Simulation summary

Compound  Space group  Case  Theory  WF [eV]
NbSiSb  P4/nmm  (100) slab, 9.1 Å film  DFT-LDA  4.61